- BaSrHgP2 [P3m1]: GGA-PBEsol formation energy -0.7 eV atom⁻¹
- ordered ZrS1.25Te0.75 [Pm]: SevenNet-0 (machine-learned potential) (remark: doubtful: it includes the strain energy of another functional's geometry) formation energy -1.3 eV atom⁻¹
- Sc2O2Te [I4/mmm]: GGA-PBE formation energy -2.7 eV atom⁻¹
- ordered Sn2Ge0.5Si0.5O4 [P3m1]: GGA-PBE formation energy -1.4 eV atom⁻¹
- ordered InAs0.5Sb0.5 [P3m1]: GGA-PBE formation energy -0.2 eV atom⁻¹
- MgZnO2 [C2/m]: SevenNet-l3i5 (machine-learned potential) formation energy -2.0 eV atom⁻¹
- ordered Ta0.5Nb0.5N [Imm2]: GGA-PBEsol formation energy -1.4 eV atom⁻¹
- TlNiSb2 [P-4m2]: SevenNet-l3i5 (machine-learned potential) formation energy 0.2 eV atom⁻¹
- TiNbRu4Al2 [P4/mmm]: PET-OMAD-S (machine-learned potential) formation energy -0.7 eV atom⁻¹
- ZrSi2C3 [I-4m2]: PET-OMat-S (machine-learned potential) formation energy 0.0 eV atom⁻¹
- Ru4Rh2CoCuAl8 [Cmmm]: WC (remark: doubtful: it includes the strain energy of another functional's geometry) formation energy -0.7 eV atom⁻¹
- AgSe [Fm-3m]: LDA formation energy 0.0 eV atom⁻¹